First-principles data

[r²SCAN] ordered PbZr0.5Ti0.5O3 in No. 160, fluorine at an interstitial site (F_i): Bader charge of the F atom (defect charge -1) = -0.80 e
[ωB97M-V/SMD//B3LYP-D4] second intermediate in the aqueous cleavage of the Ge-Cl bond of Ge(OH)3-Cl by water, 3 further explicit waters, in pure water, associative path; at this point: adduct: Ge-Cl Wiberg bond order (bond to the leaving group) = 0.47, intrinsic atomic orbital charge on the central Ge = 1.64 e, intrinsic atomic orbital charge on the leaving Cl = -0.60 e
[r²SCAN] single N-for-O substitution in amorphous-phase InGaZnO4, host O site with Ga/Zn/In/In neighbours originally at 1.90/2.13/2.18/2.25 Å (remark: a learned potential made the glass; not checked against measurements, and a related check on crystals missed; the RPA puts such levels lower in energy; one site in one model): transition level below conduction band (+1/-1) = 0.74 eV
[ωB97M-V//r²SCAN+rVV10] Cr(CO)6 adsorbed on bare Ge(100), with buckled dimers (p(2×2)), coverage 0.78 per nm², intact (remark: the same calculation in r2SCAN+rVV10 missed its lab check): adsorption energy (negative if bound) = -0.56 eV
[r²SCAN] Ge-substituted Pca2₁ ZrO2, 6.25% of cation sites, polar-phase (001) in-plane lattice, ε∥ = 0%, this phase in its lowest-energy epitaxial orientation, single quasirandom Zr30Ge2O64 supercell (remark: not checked against measurements): energy relative to the polar Pca21 film = 0.0 meV per formula unit
[harmonic transition-state theory on RPBE//rev-vdW-DF2] ring-to-chain isomerization of adsorbed C6 on Si-terminated NbSi2(10-12), chain-C6: a chain of bare carbon atoms, ring-C6: a ring of bare carbon atoms (remark: the surface itself rearranges): log10 of the forward rate constant in s⁻¹ (200 °C) = 8.7, log10 of the forward rate constant in s⁻¹ (300 °C) = 9.5, log10 of the forward rate constant in s⁻¹ (400 °C) = 10.1, log10 of the backward rate constant in s⁻¹ (300 °C) = 2.0
[detailed balance with unit sticking on r²SCAN+rVV10//rev-vdW-DF2] CH3CH(CH3)OH/Co(0001) adsorption system (remark: the same calculation in rev-vdW-DF2 missed its lab check on binding energies): log10 of the desorption rate constant in s⁻¹ (200 °C) = 8.1, log10 of the desorption rate constant in s⁻¹ (300 °C) = 9.5, log10 of the desorption rate constant in s⁻¹ (400 °C) = 10.4
[r²SCAN+rVV10] atomic H adsorbed on bare MgO(100), coverage 0.71 per nm²: shortest bond from adsorbate H to surface O = 1.00 Å
[scalar-relativistic PBE0] Ca–Br pair (neutral atoms, isolated), pair energy minus the sum of the isolated-atom energies, lowest state found (remark: not checked against measurements): interaction energy (0.6 Å apart) = 719.3 eV, interaction energy (0.7 Å apart) = 446.0 eV, interaction energy (0.8 Å apart) = 291.0 eV, interaction energy (0.9 Å apart) = 192.9 eV, interaction energy (1 Å apart) = 127.5 eV, interaction energy (1.1 Å apart) = 85.20 eV
[r²SCAN ΔSCF on r²SCAN+rVV10 geometries] bare NiSi(010), in the setting Pnma, whose b is the shortest axis, C atom (bonded to 3 H and C; one of 2 alike) of intact adsorbed acetylacetone (enol), coverage 0.89 per nm² (remark: its lab check passed, but had no case like this; the thin slab distorts; the surface is metastable, as it has a lower form): core-level C 1s binding energy (from the Fermi level, calibrated to one measured line) = 285.12 eV
[scalar-relativistic LDA] I–Lu pair (neutral atoms, isolated), pair energy minus the sum of the isolated-atom energies, lowest state found (remark: not checked against measurements): interaction energy (0.9 Å apart) = 446.1 eV, interaction energy (1 Å apart) = 286.6 eV, interaction energy (1.1 Å apart) = 188.3 eV, interaction energy (1.2 Å apart) = 124.5 eV, interaction energy (1.3 Å apart) = 83.23 eV, interaction energy (1.4 Å apart) = 56.43 eV
[r²SCAN-D4//ωB97X-D3(BJ)] gas-phase ion-pair formation e⁻ + Hf(NMe2)2(NEtMe) → Hf(NMe2)(NEtMe)⁺ (rearranged) + NMe2⁻ + e⁻ (remark: not checked against measurements): thermochemical threshold energy at 0 K = 8.72 eV
[transition-state theory on RPBE//r²SCAN+rVV10] H-terminated Si(001)-(2×1) apart from the reaction site, with one subsurface Ga atom directly below the reaction site, reaction SiHCl3(g) → SiHCl2* + Cl* (dissociative adsorption) at the two atoms of one dimer (bare Si and bare Si), surface supercell of 2.36 nm² (remark: r2SCAN+rVV10 missed its lab check on barriers): log10 of the rate of crossing the barrier in s⁻¹ (from the gas at 1 Torr, per free site, 400 °C) = -4.6, log10 of the rate of crossing the barrier in s⁻¹ (from the gas at 1 Torr, per free site, 600 °C) = -3.1, log10 of the rate of crossing the barrier in s⁻¹ (from the gas at 1 Torr, per free site, 800 °C) = -2.2, log10 of the rate of crossing the barrier in s⁻¹ (from the gas at 1 Torr, per free site, 1000 °C) = -1.5
[B3LYP-D4/C-PCM] first intermediate in the aqueous cleavage of the Si-Ge bond of Si(GeH3)(OH)2-GeH3 (a cluster model of SiGe) by water, 3 further explicit waters, in pure water, associative path; at this point: adduct: Si-Ge distance (bond to the leaving group) = 2.619 Å
[r²SCAN+rVV10] Ru(0001), with a quarter layer of O in hcp hollows (2×2), C atom (bonded to H and 2 C; one of 4 alike) of intact adsorbed benzotriazole, coverage 0.99 per nm²: bond length C-H = 1.08 Å, shortest bond length C-C = 1.38 Å, longest bond length C-C = 1.39 Å, height above the adsorbate-free surface's top heavy atom = 2.7 Å
[scalar-relativistic r²SCAN] an isolated pair of neutral Be and Rb atoms, lowest electronic state found, spin-unrestricted: net number of unpaired spins (1.4 Å apart) = 3, net number of unpaired spins (1.5 Å apart) = 3, net number of unpaired spins (1.6 Å apart) = 3, net number of unpaired spins (1.8 Å apart) = 3, net number of unpaired spins (2 Å apart) = 1, net number of unpaired spins (2.2 Å apart) = 1